Simulation summary

Pb2Sn2SeS3 [Cmmm], +1% uniaxial strain along [001], other dimensions held by r²SCAN+rVV10+SOC => energy difference ΔE with respect to the unstrained lattice 0.834 meV/atom, stress along the uniaxial loading direction (positive for tension) 0.996 GPa
Ga2Al5Sb7 [R3m, No. 160] by DFT (r2SCAN) => ΔHf -0.25 eV/atom
Ta2Sn2S7Se [P3m1, No. 156] by rVV10 => average volume per atom 22.1 Å^3/atom
Cs2BeSi [Cmcm, No. 63] by DFT-PBEsol (remark: without LO-TO splitting) => highest optical phonon frequency at Γ 685 1/cm